Relaxed structures from a DFT study of La on Hf's site next to W on Hf's site in HfZrO4 (Pc)

They can include metastable forms and reference structures, such as a clean host or a free molecule. Learned potentials proposed many of the starting structures, and made any amorphous part.

A periodic cell (Hf22LaO96WZr24, charge +1), relaxed in HSE06:
144
Lattice="-5.2703 -10.0914 5.0721 -5.2277 5.0457 -10.1443 5.2845 -5.0457 -10.1443" pbc="T T T"
Zr -0.138 -1.145 -17.805
O -1.489 -4.997 -16.534
O -1.36 0.332 -16.498
O -0.76 -1.971 -16.086
Hf -2.451 -6.271 -15.193
La 0.095 -3.785 -15.159
Hf -2.421 -1.112 -15.243
O -1.135 0.157 -13.951
O -3.84 -5.251 -13.947
O -3.781 -0.162 -13.933
O -1.293 -5.009 -13.835
O -1.814 -2.27 -13.513
O -4.54 -7.92 -13.428
O -1.883 -7.319 -13.428
O -4.499 -2.862 -13.415
O 0.823 -2.831 -13.112
Zr -2.796 -8.911 -12.687
Zr -5.384 -6.217 -12.673
Zr -2.766 -3.898 -12.676
Zr -2.755 1.194 -12.658
Zr -0.123 -6.269 -12.643
Zr 2.514 -3.881 -12.62
Zr -0.171 -1.196 -12.607
O -3.977 -10.296 -11.38
O -4.005 -5.227 -11.398
O 1.25 -5.238 -11.37
O -1.374 -4.864 -11.358
O 3.891 -4.882 -11.402
O -4.025 -0.177 -11.406
O -1.399 0.171 -11.391
O -1.492 -9.993 -11.332
O -3.338 -7.892 -10.885
O -0.719 -7.281 -10.874
O -3.326 -2.858 -10.876
O -5.952 -2.196 -10.874
O -5.926 -7.191 -10.834
O -0.712 -2.181 -10.83
O -3.314 2.18 -10.836
O 1.981 -2.904 -10.74
Hf -5.068 -8.894 -10.163
W -2.382 -11.222 -10.138
Hf 0.247 -8.889 -10.118
Hf -2.437 -6.214 -10.132
Hf 2.821 -6.215 -10.142
Hf -5.061 -3.872 -10.132
Hf 0.196 -3.878 -10.13
Hf -2.456 -1.194 -10.129
Hf -5.071 1.177 -10.132
O -3.664 -10.329 -8.972
O -1.165 -9.932 -8.911
O -3.812 -5.241 -8.866
O 1.429 -5.237 -8.858
O -6.43 -4.877 -8.865
O -1.189 -4.862 -8.854
O 4.046 -4.838 -8.904
O -3.82 -0.18 -8.909
O -6.421 0.171 -8.873
O -1.191 0.18 -8.879
O -1.942 -12.218 -8.513
O 3.353 -7.235 -8.386
O -7.152 -2.212 -8.367
O -4.531 -7.974 -8.325
O 0.715 -7.917 -8.336
O -7.157 -7.227 -8.334
O -1.901 -7.226 -8.339
O -4.531 -2.873 -8.334
O 0.69 -2.864 -8.311
O -1.927 -2.157 -8.306
O -4.517 2.168 -8.277
Zr -2.735 1.125 -7.68
Zr -0.108 -11.264 -7.609
Zr -2.74 -8.887 -7.587
Zr 2.489 -8.906 -7.599
Zr -5.387 -6.245 -7.602
Zr -0.135 -6.207 -7.593
Zr -8.009 -3.881 -7.602
Zr -2.771 -3.858 -7.581
Zr 2.472 -3.832 -7.623
Zr -5.394 -1.196 -7.582
Zr -0.136 -1.177 -7.59
O -4.018 -10.28 -6.363
O -1.4 -9.918 -6.352
O -3.894 -0.222 -6.391
O 1.184 -10.271 -6.326
O -9.27 -5.247 -6.341
O -4.018 -5.242 -6.325
O 1.24 -5.214 -6.321
O -6.643 -4.874 -6.314
O -1.382 -4.851 -6.321
O -1.359 0.28 -6.317
O -0.746 -12.317 -5.88
O -3.329 -7.91 -5.793
O 1.938 -7.899 -5.796
O -5.959 -7.251 -5.803
O -0.71 -7.236 -5.808
O -8.611 -2.876 -5.812
O -3.323 -2.878 -5.757
O 1.91 -2.833 -5.794
O -5.952 -2.204 -5.782
O -0.705 -2.15 -5.782
O -3.145 2.472 -5.797
Hf 0.177 -13.975 -5.102
Hf -2.44 -11.265 -5.063
Hf -5.066 -8.925 -5.081
Hf 0.187 -8.904 -5.068
Hf -7.683 -6.233 -5.054
Hf -2.432 -6.215 -5.066
Hf -5.066 -3.881 -5.051
Hf 0.187 -3.845 -5.058
Hf -2.444 -1.154 -5.065
O -3.834 -10.271 -3.82
O -1.203 -9.901 -3.815
O -3.815 -5.252 -3.794
O -9.085 -5.223 -3.822
O -6.435 -4.892 -3.756
O -1.185 -4.872 -3.803
O -1.188 0.197 -3.794
O -3.761 -0.235 -3.703
O -4.556 -7.924 -3.27
O -7.145 -7.244 -3.258
O -1.916 -7.229 -3.271
O 0.721 -2.861 -3.259
O -1.897 -2.198 -3.264
O -1.919 -12.233 -3.246
O -4.547 -2.895 -3.248
Zr -2.776 -8.913 -2.539
Zr -5.378 -6.253 -2.533
Zr -0.148 -6.229 -2.528
Zr -2.774 -3.865 -2.537
Zr -0.156 -1.189 -2.533
O -4.024 -10.265 -1.265
O -1.407 -9.89 -1.259
O -4.068 -5.201 -1.259
O -1.419 -4.864 -1.254
O -3.386 -7.869 -0.755
O -3.348 -2.848 -0.727
O -0.713 -2.184 -0.716
O -5.961 -7.109 -0.594
Hf -2.451 -11.262 0.001
Hf -5.07 -8.916 0.017
Hf -2.444 -6.228 0.008
O -3.836 -10.255 1.253
O -3.817 -5.227 1.275
O -4.57 -7.915 1.821

A periodic cell (Hf22LaO96WZr24, net moment 1 μB), relaxed in HSE06:
144
Lattice="-5.2703 -10.0914 5.0721 -5.2277 5.0457 -10.1443 5.2845 -5.0457 -10.1443" pbc="T T T"
Zr -0.12 -1.149 -17.798
O -1.486 -4.989 -16.535
O -1.363 0.329 -16.495
O -0.783 -1.981 -16.098
Hf -2.443 -6.267 -15.19
La 0.123 -3.769 -15.162
Hf -2.426 -1.113 -15.248
O -1.167 0.175 -13.954
O -3.832 -5.246 -13.947
O -3.795 -0.171 -13.936
O -1.285 -5.005 -13.837
O -1.807 -2.26 -13.515
O -4.534 -7.92 -13.424
O -1.883 -7.316 -13.419
O -4.496 -2.864 -13.411
O 0.81 -2.851 -13.086
Zr -2.774 -8.928 -12.668
Zr -5.375 -6.226 -12.665
Zr -2.754 -3.89 -12.677
Zr -2.755 1.191 -12.67
Zr -0.122 -6.266 -12.643
Zr 2.516 -3.88 -12.614
Zr -0.144 -1.168 -12.629
O -3.988 -10.282 -11.386
O -1.438 -9.99 -11.368
O -3.998 -5.225 -11.399
O 1.251 -5.24 -11.367
O -1.371 -4.86 -11.358
O 3.891 -4.883 -11.398
O -4.013 -0.181 -11.41
O -1.389 0.181 -11.397
O -3.327 -7.893 -10.872
O -0.711 -7.27 -10.865
O -3.317 -2.853 -10.873
O -5.946 -2.193 -10.873
O -3.317 2.187 -10.863
O -5.919 -7.195 -10.828
O -0.699 -2.169 -10.824
O 1.993 -2.908 -10.727
Hf -5.054 -8.918 -10.155
W -2.369 -11.263 -10.133
Hf 0.223 -8.913 -10.131
Hf -2.432 -6.216 -10.127
Hf 2.819 -6.224 -10.141
Hf -5.053 -3.868 -10.134
Hf 0.197 -3.868 -10.132
Hf -2.442 -1.182 -10.127
Hf -5.063 1.175 -10.14
O -3.758 -10.341 -8.909
O -1.192 -9.898 -8.891
O -3.809 -5.232 -8.869
O 1.432 -5.24 -8.858
O -6.428 -4.87 -8.871
O -1.184 -4.862 -8.855
O 4.056 -4.847 -8.901
O -3.816 -0.171 -8.904
O -6.427 0.172 -8.88
O -1.184 0.18 -8.875
O -1.947 -12.215 -8.478
O 3.345 -7.238 -8.387
O -7.155 -2.206 -8.364
O -4.536 -7.957 -8.324
O 0.707 -7.923 -8.342
O -7.163 -7.217 -8.329
O -1.913 -7.219 -8.325
O -4.532 -2.871 -8.331
O 0.693 -2.868 -8.306
O -1.924 -2.162 -8.309
O -4.53 2.178 -8.33
Zr -0.123 -11.256 -7.61
Zr -2.762 -8.915 -7.609
Zr 2.483 -8.905 -7.604
Zr -5.388 -6.239 -7.608
Zr -0.14 -6.219 -7.599
Zr -8.016 -3.874 -7.608
Zr -2.767 -3.858 -7.583
Zr 2.475 -3.839 -7.623
Zr -5.392 -1.187 -7.586
Zr -0.137 -1.174 -7.591
Zr -2.743 1.162 -7.647
O -3.901 -0.244 -6.388
O -4.016 -10.279 -6.33
O 1.182 -10.272 -6.328
O -1.404 -9.915 -6.343
O -9.275 -5.242 -6.341
O -4.02 -5.241 -6.329
O 1.237 -5.217 -6.326
O -6.645 -4.867 -6.325
O -1.385 -4.857 -6.324
O -1.355 0.246 -6.32
O -0.737 -12.311 -5.866
O -3.2 2.431 -5.922
O -3.329 -7.911 -5.788
O 1.928 -7.9 -5.8
O -5.953 -7.244 -5.81
O -0.703 -7.232 -5.796
O -8.606 -2.873 -5.812
O -3.318 -2.885 -5.755
O 1.913 -2.84 -5.789
O -5.949 -2.201 -5.78
O -0.706 -2.164 -5.785
Hf 0.183 -13.971 -5.093
Hf -2.437 -11.262 -5.054
Hf -5.065 -8.915 -5.067
Hf 0.185 -8.908 -5.067
Hf -7.683 -6.231 -5.069
Hf -2.435 -6.223 -5.07
Hf -5.065 -3.88 -5.057
Hf 0.183 -3.852 -5.064
Hf -2.444 -1.158 -5.067
O -3.827 -10.273 -3.805
O -1.197 -9.906 -3.808
O -3.815 -5.251 -3.798
O -9.071 -5.22 -3.823
O -6.434 -4.888 -3.778
O -1.188 -4.872 -3.805
O -1.185 0.192 -3.794
O -3.756 -0.241 -3.7
O -4.548 -7.927 -3.257
O -7.136 -7.248 -3.302
O -1.913 -7.231 -3.269
O 0.717 -2.864 -3.267
O -1.897 -2.201 -3.265
O -1.915 -12.237 -3.237
O -4.549 -2.898 -3.247
Zr -2.773 -8.914 -2.531
Zr -5.389 -6.242 -2.534
Zr -0.147 -6.228 -2.533
Zr -2.774 -3.867 -2.538
Zr -0.155 -1.191 -2.533
O -4.02 -10.273 -1.261
O -1.4 -9.892 -1.258
O -4.047 -5.218 -1.26
O -1.412 -4.867 -1.261
O -3.367 -7.886 -0.738
O -3.356 -2.857 -0.729
O -0.72 -2.192 -0.728
O -5.964 -7.158 -0.64
Hf -2.445 -11.266 0.001
Hf -5.074 -8.922 0.011
Hf -2.444 -6.227 0.005
O -3.832 -10.26 1.256
O -3.832 -5.232 1.27
O -4.579 -7.912 1.818

A periodic cell (Hf22LaO96WZr24, charge -1, net moment 2 μB), relaxed in HSE06:
144
Lattice="-5.2703 -10.0914 5.0721 -5.2277 5.0457 -10.1443 5.2845 -5.0457 -10.1443" pbc="T T T"
Zr -0.115 -1.215 -17.733
O -1.335 -4.85 -16.458
O -1.415 0.15 -16.462
O -0.684 -2.242 -15.932
Hf -2.403 -6.215 -15.205
W 0.23 -3.954 -15.227
Hf -2.41 -1.199 -15.205
O -3.81 -0.189 -13.957
O -1.203 0.196 -13.952
O -3.797 -5.222 -13.944
O -1.181 -4.832 -13.938
O 0.811 -2.803 -13.603
O -4.504 -7.899 -13.399
O -1.896 -7.206 -13.395
O -4.515 -2.866 -13.4
O -1.884 -2.162 -13.38
Zr -2.748 -8.907 -12.656
Zr -5.38 -6.221 -12.688
Zr -0.14 -6.233 -12.668
Zr -2.75 -3.864 -12.673
Zr -0.126 -1.158 -12.687
Zr -2.758 1.184 -12.693
Zr 2.491 -3.897 -12.643
O -4.134 -10.144 -11.465
O -1.265 -9.801 -11.464
O -4.007 -5.232 -11.404
O 1.245 -5.228 -11.409
O -1.383 -4.856 -11.397
O 3.88 -4.854 -11.392
O -3.99 -0.192 -11.421
O -1.368 0.184 -11.425
O -5.96 -7.219 -10.88
O -3.313 -2.863 -10.858
O -5.923 -2.17 -10.853
O -0.68 -2.2 -10.884
O -3.316 2.182 -10.892
O -3.302 -7.897 -10.835
O -0.668 -7.194 -10.821
O 1.922 -2.873 -10.849
Hf -2.414 -1.182 -10.165
Hf -5.058 1.172 -10.173
La -2.529 -11.363 -10.102
Hf -5.088 -8.87 -10.118
Hf 0.198 -8.929 -10.136
Hf -2.426 -6.217 -10.125
Hf 2.833 -6.227 -10.134
Hf -5.053 -3.869 -10.143
Hf 0.195 -3.876 -10.124
O -3.803 -5.197 -8.878
O 1.456 -5.223 -8.88
O -6.446 -4.853 -8.882
O -1.177 -4.858 -8.864
O 4.087 -4.872 -8.861
O -3.822 -0.206 -8.903
O -6.434 0.186 -8.88
O -1.165 0.157 -8.907
O -3.936 -10.134 -8.759
O -1.118 -9.848 -8.773
O -7.167 -7.22 -8.351
O -4.535 2.199 -8.439
O 0.748 -7.892 -8.324
O -4.524 -7.821 -8.343
O -1.91 -7.196 -8.308
O 3.348 -7.225 -8.347
O -4.544 -2.877 -8.32
O 0.71 -2.88 -8.322
O -7.172 -2.17 -8.322
O -1.911 -2.179 -8.348
O -1.845 -12.299 -8.027
Zr -2.793 1.15 -7.664
Zr -2.758 -8.881 -7.568
Zr 2.498 -8.904 -7.599
Zr -5.405 -6.202 -7.597
Zr -0.133 -6.232 -7.599
Zr -8.035 -3.859 -7.602
Zr -2.766 -3.859 -7.597
Zr 2.491 -3.872 -7.589
Zr -5.41 -1.192 -7.611
Zr -0.14 -1.183 -7.607
Zr -0.115 -11.269 -7.546
O -1.409 0.149 -6.362
O -4.013 -10.289 -6.29
O 1.266 -10.265 -6.313
O -1.386 -9.89 -6.282
O -9.287 -5.228 -6.33
O -4.027 -5.234 -6.326
O 1.217 -5.229 -6.333
O -6.666 -4.859 -6.336
O -1.399 -4.86 -6.325
O -4.046 -0.296 -6.318
O -3.493 2.001 -5.989
O -3.327 -7.895 -5.784
O 1.911 -7.904 -5.789
O -5.962 -7.236 -5.797
O -0.705 -7.227 -5.779
O -3.323 -2.885 -5.773
O 1.92 -2.86 -5.778
O -8.591 -2.847 -5.801
O -5.98 -2.204 -5.787
O -0.711 -2.195 -5.793
O -0.65 -12.231 -5.659
Hf -2.438 -11.276 -5.062
Hf -5.058 -8.913 -5.063
Hf 0.184 -8.914 -5.058
Hf -7.703 -6.225 -5.069
Hf -2.44 -6.209 -5.062
Hf -5.077 -3.872 -5.066
Hf 0.182 -3.875 -5.074
Hf -2.451 -1.18 -5.084
Hf 0.201 -13.959 -5.037
O -3.815 -10.28 -3.786
O -1.199 -9.897 -3.783
O -9.059 -5.22 -3.805
O -3.817 -5.217 -3.8
O -6.455 -4.878 -3.834
O -1.201 -4.853 -3.803
O -3.878 -0.189 -3.825
O -1.219 0.201 -3.818
O -4.516 -7.908 -3.292
O -7.176 -7.234 -3.27
O -1.912 -7.212 -3.256
O -4.562 -2.874 -3.254
O 0.69 -2.872 -3.26
O -1.941 -2.152 -3.255
O -1.937 -12.265 -3.234
Zr -2.77 -8.907 -2.531
Zr -5.396 -6.22 -2.541
Zr -0.15 -6.222 -2.535
Zr -2.782 -3.856 -2.525
Zr -0.159 -1.175 -2.535
O -4.027 -10.291 -1.261
O -1.394 -9.899 -1.257
O -3.994 -5.255 -1.251
O -1.397 -4.858 -1.267
O -5.862 -7.329 -0.836
O -3.284 -7.942 -0.697
O -3.347 -2.857 -0.722
O -0.731 -2.191 -0.747
Hf -2.455 -11.259 -0.002
Hf -5.057 -8.937 -0.008
Hf -2.453 -6.221 0.002
O -3.84 -10.289 1.276
O -3.817 -5.217 1.276
O -4.555 -7.908 1.79

A periodic cell (Hf22LaO96WZr24, charge +1), relaxed in DD-r2SCAN (20.5% exact exchange):
144
Lattice="-5.2573 -10.0683 5.0593 -5.2122 5.0342 -10.1186 5.2723 -5.0342 -10.1186" pbc="T T T"
Zr -0.135 -1.141 -17.761
O -1.479 -4.986 -16.498
O -1.339 0.341 -16.463
O -0.739 -1.944 -16.025
Hf -2.442 -6.254 -15.157
Hf -2.413 -1.106 -15.206
La 0.099 -3.776 -15.128
O -3.833 -5.247 -13.916
O -3.777 -0.171 -13.902
O -1.141 0.169 -13.92
O -1.293 -4.992 -13.806
O -1.812 -2.252 -13.471
O -4.533 -7.915 -13.381
O -1.882 -7.29 -13.384
O -4.492 -2.867 -13.374
O 0.809 -2.843 -13.058
Zr -2.779 -8.891 -12.657
Zr -0.117 -6.251 -12.615
Zr -5.365 -6.202 -12.64
Zr -2.754 -3.888 -12.645
Zr 2.516 -3.872 -12.589
Zr -0.162 -1.188 -12.581
Zr -2.743 1.189 -12.628
O -3.983 -5.22 -11.37
O 3.892 -4.87 -11.374
O -4.001 -0.182 -11.378
O -1.382 0.175 -11.365
O -3.941 -10.285 -11.345
O -1.472 -9.966 -11.307
O 1.258 -5.232 -11.342
O -1.359 -4.85 -11.333
O -3.321 -7.882 -10.844
O -0.711 -7.261 -10.837
O -5.901 -7.169 -10.788
O -3.311 -2.856 -10.836
O -5.931 -2.188 -10.836
O -0.701 -2.168 -10.791
O -3.298 2.168 -10.793
O 1.986 -2.904 -10.696
W -2.379 -11.191 -10.119
Hf -5.052 -8.876 -10.136
Hf 0.245 -8.874 -10.097
Hf -2.428 -6.197 -10.109
Hf 2.815 -6.2 -10.117
Hf -5.045 -3.866 -10.107
Hf 0.197 -3.869 -10.109
Hf -2.446 -1.189 -10.105
Hf -5.055 1.17 -10.108
O -3.671 -10.32 -8.945
O -1.177 -9.902 -8.895
O 4.029 -4.821 -8.887
O -3.817 -0.188 -8.889
O -6.414 0.18 -8.857
O -1.192 0.186 -8.863
O -3.807 -5.237 -8.849
O 1.419 -5.234 -8.841
O -6.418 -4.858 -8.847
O -1.191 -4.844 -8.838
O -1.946 -12.182 -8.479
O -4.526 -7.969 -8.292
O 0.702 -7.914 -8.307
O -7.146 -7.197 -8.3
O -1.904 -7.199 -8.308
O 3.336 -7.205 -8.347
O -4.525 -2.879 -8.303
O 0.681 -2.869 -8.28
O -7.139 -2.197 -8.339
O -1.927 -2.141 -8.276
O -4.515 2.15 -8.24
Zr -2.726 1.123 -7.66
Zr -0.111 -11.241 -7.595
Zr -2.732 -8.87 -7.568
Zr 2.481 -8.891 -7.586
Zr -5.37 -6.229 -7.585
Zr -0.133 -6.193 -7.578
Zr -7.985 -3.873 -7.583
Zr -2.759 -3.851 -7.565
Zr 2.468 -3.825 -7.609
Zr -5.378 -1.192 -7.567
Zr -0.132 -1.172 -7.573
O -3.873 -0.232 -6.377
O -3.996 -10.262 -6.344
O 1.188 -10.254 -6.312
O -1.386 -9.893 -6.336
O -9.234 -5.241 -6.323
O -3.997 -5.234 -6.311
O 1.247 -5.205 -6.309
O -6.614 -4.859 -6.299
O -1.367 -4.838 -6.307
O -1.345 0.282 -6.303
O -0.739 -12.287 -5.853
O -3.315 -7.897 -5.765
O 1.944 -7.887 -5.77
O -5.937 -7.23 -5.775
O -0.701 -7.216 -5.782
O -8.582 -2.876 -5.783
O 1.912 -2.833 -5.767
O -5.93 -2.196 -5.756
O -0.696 -2.142 -5.756
O -3.125 2.454 -5.773
O -3.306 -2.879 -5.728
Hf 0.178 -13.946 -5.089
Hf -5.051 -8.907 -5.069
Hf 0.189 -8.888 -5.058
Hf -2.423 -6.2 -5.055
Hf -2.435 -1.152 -5.052
Hf -2.432 -11.237 -5.05
Hf -7.661 -6.217 -5.043
Hf -5.05 -3.874 -5.04
Hf 0.188 -3.84 -5.048
O -3.829 -10.256 -3.812
O -1.204 -9.872 -3.81
O -9.066 -5.218 -3.813
O -3.812 -5.249 -3.79
O -6.423 -4.873 -3.752
O -1.188 -4.854 -3.799
O -1.19 0.201 -3.788
O -3.753 -0.243 -3.697
O -4.552 -7.919 -3.251
O -1.918 -7.202 -3.254
O -1.92 -12.193 -3.225
O -7.134 -7.216 -3.239
O -4.541 -2.9 -3.23
O 0.712 -2.867 -3.241
O -1.897 -2.184 -3.244
Zr -2.766 -8.895 -2.533
Zr -5.361 -6.238 -2.529
Zr -0.146 -6.214 -2.525
Zr -2.764 -3.859 -2.533
Zr -0.151 -1.186 -2.527
O -4.004 -10.246 -1.261
O -1.394 -9.865 -1.257
O -4.047 -5.195 -1.257
O -1.404 -4.85 -1.254
O -3.375 -7.855 -0.742
O -3.334 -2.849 -0.711
O -0.706 -2.176 -0.697
O -5.944 -7.086 -0.575
Hf -2.445 -11.234 0.001
Hf -5.057 -8.898 0.017
Hf -2.437 -6.211 0.004
O -3.832 -10.24 1.248
O -3.82 -5.226 1.265
O -4.566 -7.911 1.829

A periodic cell (Hf22LaO96WZr24, net moment 1 μB), relaxed in DD-r2SCAN (20.5% exact exchange):
144
Lattice="-5.2573 -10.0683 5.0593 -5.2122 5.0342 -10.1186 5.2723 -5.0342 -10.1186" pbc="T T T"
Zr -0.118 -1.142 -17.754
O -1.478 -4.978 -16.496
O -1.349 0.336 -16.458
O -0.771 -1.96 -16.043
Hf -2.437 -6.251 -15.152
Hf -2.42 -1.106 -15.21
La 0.124 -3.759 -15.127
O -3.828 -5.242 -13.915
O -3.791 -0.178 -13.905
O -1.172 0.183 -13.923
O -1.287 -4.988 -13.806
O -1.807 -2.245 -13.474
O -4.528 -7.913 -13.379
O -1.885 -7.288 -13.374
O -4.491 -2.868 -13.368
O 0.798 -2.858 -13.032
Zr -2.762 -8.91 -12.637
Zr -5.358 -6.211 -12.632
Zr -0.118 -6.248 -12.613
Zr -2.745 -3.882 -12.645
Zr 2.516 -3.872 -12.581
Zr -0.141 -1.163 -12.598
Zr -2.746 1.186 -12.639
O -3.965 -10.263 -11.357
O -3.978 -5.217 -11.369
O 3.891 -4.87 -11.37
O -3.993 -0.185 -11.381
O -1.376 0.185 -11.369
O -1.422 -9.963 -11.339
O 1.258 -5.232 -11.337
O -1.359 -4.846 -11.331
O -3.313 -7.88 -10.831
O -5.897 -7.173 -10.783
O -0.705 -7.249 -10.825
O -3.304 -2.851 -10.832
O -5.926 -2.184 -10.833
O -0.693 -2.158 -10.782
O -3.303 2.177 -10.821
O 1.995 -2.907 -10.683
W -2.363 -11.232 -10.107
Hf -5.04 -8.899 -10.129
Hf 0.222 -8.896 -10.108
Hf -2.425 -6.2 -10.103
Hf 2.812 -6.209 -10.116
Hf -5.04 -3.862 -10.109
Hf 0.197 -3.86 -10.109
Hf -2.436 -1.176 -10.102
Hf -5.049 1.17 -10.115
O -3.758 -10.326 -8.887
O -1.196 -9.869 -8.871
O -3.806 -5.227 -8.85
O -6.419 -4.851 -8.852
O 4.038 -4.828 -8.883
O -3.816 -0.179 -8.884
O -6.42 0.181 -8.862
O -1.188 0.186 -8.858
O 1.42 -5.235 -8.84
O -1.188 -4.843 -8.838
O -1.95 -12.179 -8.444
O 3.327 -7.208 -8.353
O -4.533 -7.951 -8.291
O 0.696 -7.917 -8.311
O -7.153 -7.189 -8.296
O -1.917 -7.192 -8.293
O -4.528 -2.876 -8.299
O 0.681 -2.873 -8.274
O -7.143 -2.191 -8.335
O -1.927 -2.145 -8.277
O -4.529 2.161 -8.297
Zr -0.122 -11.231 -7.591
Zr -2.754 -8.895 -7.588
Zr 2.476 -8.887 -7.588
Zr -5.372 -6.223 -7.59
Zr -0.138 -6.204 -7.582
Zr -7.993 -3.867 -7.59
Zr -2.758 -3.851 -7.565
Zr 2.469 -3.831 -7.608
Zr -5.377 -1.183 -7.569
Zr -0.136 -1.169 -7.574
Zr -2.736 1.159 -7.628
O -3.882 -0.25 -6.373
O -3.997 -10.26 -6.313
O 1.186 -10.253 -6.311
O -1.392 -9.889 -6.326
O -9.241 -5.234 -6.324
O -4 -5.233 -6.313
O 1.241 -5.208 -6.312
O -6.618 -4.852 -6.309
O -1.373 -4.842 -6.309
O -1.343 0.25 -6.306
O -3.187 2.422 -5.9
O -0.732 -12.28 -5.838
O -3.316 -7.898 -5.759
O 1.929 -7.886 -5.773
O -5.933 -7.223 -5.782
O -0.697 -7.211 -5.77
O -8.579 -2.871 -5.786
O 1.912 -2.838 -5.762
O -5.93 -2.193 -5.753
O -0.7 -2.154 -5.758
O -3.304 -2.884 -5.726
Hf 0.183 -13.942 -5.08
Hf -5.053 -8.897 -5.055
Hf 0.185 -8.891 -5.055
Hf -7.662 -6.214 -5.058
Hf -2.429 -6.206 -5.059
Hf 0.182 -3.845 -5.053
Hf -2.437 -1.155 -5.054
Hf -2.431 -11.234 -5.041
Hf -5.052 -3.873 -5.045
O -3.824 -10.257 -3.798
O -1.201 -9.876 -3.802
O -9.054 -5.215 -3.816
O -3.813 -5.247 -3.792
O -6.424 -4.869 -3.772
O -1.193 -4.854 -3.8
O -1.189 0.198 -3.788
O -3.75 -0.248 -3.693
O -7.125 -7.221 -3.284
O -1.917 -7.203 -3.25
O -1.919 -12.196 -3.216
O -4.545 -7.921 -3.238
O -4.545 -2.902 -3.228
O 0.707 -2.87 -3.248
O -1.898 -2.186 -3.245
Zr -2.765 -8.895 -2.526
Zr -5.374 -6.227 -2.529
Zr -0.146 -6.213 -2.528
Zr -2.765 -3.86 -2.533
Zr -0.152 -1.187 -2.528
O -4.002 -10.253 -1.257
O -1.389 -9.866 -1.254
O -4.028 -5.211 -1.257
O -1.4 -4.852 -1.259
O -3.356 -7.872 -0.724
O -3.343 -2.856 -0.713
O -0.715 -2.182 -0.711
O -5.945 -7.136 -0.623
Hf -2.44 -11.239 0.001
Hf -5.062 -8.903 0.01
Hf -2.439 -6.209 0.002
O -3.831 -10.244 1.251
O -3.832 -5.229 1.263
O -4.575 -7.907 1.825
